Computed values

Within PBEsol ΔSCF on r2SCAN+rVV10 geometries, a surface Hf atom (bonded to 5 O, and to Br of the adsorbate; 1.7 Å below the adsorbate-free surface's top heavy atom) beside reacted HBr (split into Br (on Hf) and H (on O)) on clean surface of HfO2 in the amorphous phase (0.84 nm⁻² coverage) (remark: its lab check passed, but had no case like this; one small patch, and a learned potential made the glass; other products may be lower; less sure for a transition metal in a compound) is found to have a ΔBE(Hf 4f7/2) vs. the substrate peak of 0.24 eV.